Computed values

We ran DFT (PBE) on ZrTa2C3 (Pmmm) and found that its density of states within about 0.4 eV of the Fermi level is 0.296 states/eV per atom.